{"compound": "orthorhombic HfCoZn", "space_group": "Cmcm, #63", "method": "DFT-LDA", "electronic DOS in a window of about ±0.2 eV centered on the Fermi energy [states/eV per atom]": 0.534}
{"compound": "V2S3Se", "space_group": "Pm", "method": "PBEsol+SOC", "electronic DOS in a window of about ±0.2 eV centered on the Fermi energy [states/eV per atom]": 0.578, "maximum atom-resolved spin moment [μB]": 0.705, "maximum absolute m_orb over all atomic sites [μB]": 0.001}
{"compound": "cubic CuZn₃Te₄", "space_group": "P4̄3m, #215", "system": "-2% biaxial strain parallel to (110)", "method": "DFT-LDA", "electronic DOS in a window of about ±0.2 eV centered on the Fermi energy [states/eV per atom]": 0.441, "energy relative to the unstrained structure [meV atom⁻¹]": 5.788, "mean in-plane normal stress in the tension-positive convention [GPa]": -1.826}
{"compound": "tetragonal Cr₄Zn", "space_group": "I4/m, #87", "method": "HSE06 hybrid DFT", "electronic DOS in a window of about ±0.2 eV centered on the Fermi energy [states/eV per atom]": 0.449, "second-order elastic constant C11 [GPa]": 274.0, "second-order elastic constant C12 [GPa]": 268.4, "second-order elastic constant C13 [GPa]": 154.4, "second-order elastic constant C33 [GPa]": 400.7, "second-order elastic constant C44 [GPa]": 72.07}
{"compound": "orthorhombic Ca₂NiAuIn₄", "space_group": "Amm2, #38", "method": "DFT-LDA", "electronic DOS in a window of about ±0.2 eV centered on the Fermi energy [states/eV per atom]": 0.408}
{"compound": "hexagonal TiAs", "space_group": "P6̄m2, #187", "method": "HSE06 hybrid DFT", "electronic DOS in a window of about ±0.2 eV centered on the Fermi energy [states/eV per atom]": 0.206, "spin polarization near the Fermi level [%]": 18.95, "maximum atom-resolved spin moment [μB]": 0.717}
{"compound": "tetragonal Sm₂ZnAl", "space_group": "P4/mmm, #123", "system": "cell parameters taken from Sm₂ZnIn", "method": "PBEsol+SOC", "electronic DOS in a window of about ±0.2 eV centered on the Fermi energy [states/eV per atom]": 4.407, "maximum atom-resolved spin moment [μB]": 5.461, "maximum absolute m_orb over all atomic sites [μB]": 1.693}
{"compound": "tetragonal Zn₄SnSb", "space_group": "P4/mmm, #123", "method": "vdW-DF2", "remark": "doubtful", "electronic DOS in a window of about ±0.2 eV centered on the Fermi energy [states/eV per atom]": 0.437}
{"compound": "tetragonal AgCuAl₂", "space_group": "I4/mmm, #139", "method": "HISS", "electronic DOS in a window of about ±0.2 eV centered on the Fermi energy [states/eV per atom]": 0.292, "average Fermi velocity [10⁵ m/s]": 10.17}
{"compound": "trigonal Au₂CrO₂", "space_group": "P3̄m1, #164", "system": "-1% biaxial strain parallel to (0001)", "method": "MS-PBEl", "remark": "doubtful", "electronic DOS in a window of about ±0.2 eV centered on the Fermi energy [states/eV per atom]": 0.380}
{"compound": "MnP-type PdSi", "space_group": "Pnma, #62", "system": "uniaxial [001] strain of -3.6%, laterally clamped", "method": "r2SCAN meta-GGA", "electronic DOS in a window of about ±0.2 eV centered on the Fermi energy [states/eV per atom]": 0.259, "energy relative to the unstrained structure [meV atom⁻¹]": 16.27, "longitudinal stress in uniaxial tension (+) or compression (−) [GPa]": -10.09}
{"compound": "trigonal Rb₂AlF₆", "space_group": "P3̄m1, #164", "system": "cell parameters taken from K₂AlF₆", "method": "r2SCAN meta-GGA", "electronic DOS in a window of about ±0.2 eV centered on the Fermi energy [states/eV per atom]": 1.541}
{"compound": "Nb2VAu2", "space_group": "I4/mmm", "method": "r2SCAN meta-GGA", "electronic DOS in a window of about ±0.2 eV centered on the Fermi energy [states/eV per atom]": 0.733, "directionally averaged bare plasma frequency [eV]": 4.080, "ħω_p,ab [eV]": 4.369, "bare c-axis plasma frequency ωp,c [eV]": 3.428, "ρ0λ averaged over transport directions [10⁻¹⁶ Ω m²]": 11.52, "ab-plane ρ × λ [10⁻¹⁶ Ω m²]": 10.10}
{"compound": "tetragonal HfAl₂Mn₃", "space_group": "P4/mmm, #123", "method": "HSE06 hybrid DFT", "electronic DOS in a window of about ±0.2 eV centered on the Fermi energy [states/eV per atom]": 0.398, "spin polarization near the Fermi level [%]": -37.47, "maximum atom-resolved spin moment [μB]": 4.139}
{"compound": "trigonal BaLaPd₂Sb₂", "space_group": "P3̄m1, #164", "method": "DFT-LDA", "electronic DOS in a window of about ±0.2 eV centered on the Fermi energy [states/eV per atom]": 0.389}
{"compound": "hexagonal HfAuZn", "space_group": "P6̄m2, #187", "method": "HSE06 hybrid DFT", "electronic DOS in a window of about ±0.2 eV centered on the Fermi energy [states/eV per atom]": 0.479, "average Fermi velocity [10⁵ m/s]": 6.433}
{"compound": "Si5GeSn4", "space_group": "R3m", "method": "r2SCAN meta-GGA", "electronic DOS in a window of about ±0.2 eV centered on the Fermi energy [states/eV per atom]": 0.022}
{"compound": "cubic TiIrCoAl", "space_group": "F4̄3m, #216", "method": "HSE06 hybrid DFT", "electronic DOS in a window of about ±0.2 eV centered on the Fermi energy [states/eV per atom]": 0.198, "spin polarization near the Fermi level [%]": 100, "shear modulus (VRH average) [GPa]": 112.4, "Hill Young's modulus EH [GPa]": 284.0, "second-order elastic constant C11 [GPa]": 303.7, "second-order elastic constant C12 [GPa]": 148.0}
{"compound": "tetragonal SrCuPb", "space_group": "I4₁md, #109", "method": "DFT (PBEsol)", "electronic DOS in a window of about ±0.2 eV centered on the Fermi energy [states/eV per atom]": 0.509}
{"compound": "BeCu2PbSe4", "space_group": "I-42m", "method": "r2SCAN meta-GGA", "electronic DOS in a window of about ±0.2 eV centered on the Fermi energy [states/eV per atom]": 0.361}
{"compound": "monoclinic ordered Hf₂In₀.₅Ga₀.₅", "space_group": "C2/m, #12", "system": "cell parameters taken from Ti₄InGa", "method": "DFT-LDA", "electronic DOS in a window of about ±0.2 eV centered on the Fermi energy [states/eV per atom]": 0.554}
{"compound": "orthorhombic TaW₃Ru₂", "space_group": "Cmmm, #65", "method": "HSE06 hybrid DFT", "electronic DOS in a window of about ±0.2 eV centered on the Fermi energy [states/eV per atom]": 0.703}
{"compound": "orthorhombic Zr₂Ru₃IrSi₃", "space_group": "Amm2, #38", "method": "r2SCAN meta-GGA", "electronic DOS in a window of about ±0.2 eV centered on the Fermi energy [states/eV per atom]": 0.460}
{"compound": "tetragonal AuInAg₂", "space_group": "P4mm, #99", "system": "cell parameters taken from AuInSn₂", "method": "HISS+SOC", "remark": "doubtful: it relaxed to a cell whose proportions differ from the given one's by over 8%", "electronic DOS in a window of about ±0.2 eV centered on the Fermi energy [states/eV per atom]": 0.271, "average Fermi velocity [10⁵ m/s]": 10.75}